Calculated properties

compound & space group & system & theory & typical Cu–Cu NN distance [Å] & typical d_NN(Cu→W) [Å] & typical d_NN(Cu→C) [Å] & typical W–W NN distance [Å] & typical d_NN(W→C) [Å] & typical C–C NN distance [Å] \\
\hline
tungsten carbide (WC) & #187 & randomly distributed Cu_W substitutional defects, 2.9 per 100 lattice sites, or 6% of the W sites & PBEsol & 5.17 & 2.75 & 2.22 & 2.82 & 2.14 & 2.78 \\